Simulation summary

Q: What does r2SCAN give for CsYIn2I2Br4 [P1] (remark: doubtful: the cell and its end members may not have kept one structure)?
A: The enthalpy of mixing ΔH_mix from the R3 end members CsYIn2Br6 and CsYIn2I6 is -9.472 meV per atom.